trigonal Sc2Mg2N [No. 164] by vdW-DF-cx => formation energy from the elements -0.87 eV per atom
P-3m1 MgI2(0001) on P21/m V2O5(001) by r²SCAN+rVV10 with HSE06 band edges => Ev(MgI2) - Ev(V2O5) 2.38 eV, Ec(MgI2) - Ec(V2O5) 3.68 eV
hexagonal AuSn(10-11) on hexagonal BN(0001), lattice match 2 by r²SCAN+rVV10 => minimum atom–atom distance between film and substrate 2.94 Å, interface dipole potential 0.746 eV
orthorhombic ZrGe2(021) on trigonal Ag2BaS2(0001) by r²SCAN+rVV10 (remark: this method failed a lab check: work of separation) => work of separation W_sep 0.948 J/m²
orthorhombic LaInO3(001) on rhombohedral KErS2(10-14) by r²SCAN+rVV10 => work of separation W_sep 0.961 J/m², minimum atom–atom distance between film and substrate 2.13 Å, interface dipole potential 0.229 eV
tetragonal MoSi2(101)/rhombohedral Al2O3(0001) by r²SCAN+rVV10 with HSE06 band edges (remark: this method failed a lab check: a barrier's change between two metals on one substrate) => n-SBH 4.42 eV, p-SBH 3.78 eV
Cmcm SrSn(001) on Fm-3m NaF(100), fit 2 by r²SCAN+rVV10 (remark: this method failed a lab check: work of separation) => work of separation W_sep 0.379 J/m²
Fm-3m Cu(100) on Pnma SrHfO3(010) by r²SCAN+rVV10 (remark: this method failed a lab check: work of separation) => work of separation W_sep 1.35 J/m²
ZrNCl/GeS bilayer by r²SCAN+rVV10 with HSE06 band edges => Ec(ZrNCl) - Ec(GeS) -1.43 eV
P-6m2 WN(10-10) on P42/mnm MgSb2O6(100) by r²SCAN+rVV10 (remark: this method failed a lab check: work of separation) => work of separation W_sep 2.05 J/m²
hexagonal Ru(0001)/orthorhombic InPO4(010) by r²SCAN+rVV10 with HSE06 band edges (remark: this method failed a lab check: a barrier's change between two metals on one substrate) => n-SBH 1.65 eV, p-SBH 2.87 eV
P-3m1 MgBr2(0001) on C2/m MnPS3(001) by r²SCAN+rVV10 with HSE06 band edges => Ev(MgBr2) - Ev(MnPS3) -1.26 eV, Ec(MgBr2) - Ec(MnPS3) 1.21 eV
orthorhombic DyIr3Si2 [No. 74] by r²SCAN => modulus of rigidity 115 GPa, Young's modulus E 294 GPa
Im-3m Cs(110) on P6/mmm ZrB2(10-11) by r²SCAN+rVV10 => work of separation W_sep 0.841 J/m², minimum atom–atom distance between film and substrate 3.23 Å, V_CPD -2.00 eV
F-43m GaSb(110) on Pnnm RuSb2(010) by r²SCAN+rVV10 => work of separation W_sep 1.34 J/m², minimum atom–atom distance between film and substrate 2.65 Å, interface dipole potential -0.267 eV
Pm-3m RbCaF3(110) on I-42d AgAlTe2(110) by r²SCAN+rVV10 => work of separation W_sep 0.816 J/m², minimum atom–atom distance between film and substrate 1.76 Å, interface dipole potential -0.984 eV
tetragonal LaOBr(001) on trigonal Se(10-10) by r²SCAN+rVV10 => work of separation W_sep 0.225 J/m², minimum atom–atom distance between film and substrate 3.44 Å, interface dipole potential 0.110 eV
P63/mmc Sr(10-11) on P63mc AlN(10-10) by r²SCAN+rVV10 with HSE06 band edges (remark: this method failed a lab check: a barrier's change between two metals on one substrate) => n-SBH 2.44 eV, p-SBH 3.21 eV
Ti3SiC2/BeTe(001) by r²SCAN => interfacial energy γ -0.417 J/m²
film of cubic Sc2O3(110) on cubic C(110) by r²SCAN+rVV10 with HSE06 band edges => Ev(Sc2O3) - Ev(C) -2.18 eV, Ec(Sc2O3) - Ec(C) -1.80 eV
film of hexagonal WSe2(0001) on cubic C(111) by r²SCAN+rVV10 with HSE06 band edges => Ec(WSe2) - Ec(C) -2.50 eV
cubic Ga8As7N [No. 216] by r²SCAN => modulus of rigidity 47 GPa, Young's modulus E 117 GPa
monoclinic Pd5B2(201) on tetragonal SnO2(101), lattice match 4 by r²SCAN+rVV10 => minimum atom–atom distance between film and substrate 1.33 Å, interface dipole potential -0.949 eV
cubic Mn7Ni8Be [No. 221] by r²SCAN => atomic volume 12.0 Å^3/atom